* NdC4SeF (P1, No. 1): r2SCAN+rVV10 density 4.74 g cm⁻³
* UAsS (P4/nmm, No. 129): GGA-PBE ΔHf -1.14 eV atom⁻¹
* Cs2KBiBr6 (I4/m, No. 87): r2SCAN+rVV10 density 4.15 g cm⁻³, energy relative to the most stable decomposition products 21 meV per atom, atomization energy per atom 2.98 eV atom⁻¹
* HfRhSn (P-62m): r2SCAN meta-GGA occupied Rh d-band center -3.24 eV